We ran HSE06 on TiHf2 (Cmmm, orthorhombic) and found that its formation energy is 0.23 eV per atom.
When LaCuP2 (I-4m2, tetragonal) is calculated with RPA@r2SCAN (remark: doubtful: it includes the strain energy of another functional's geometry), the formation energy is -0.89 eV per atom.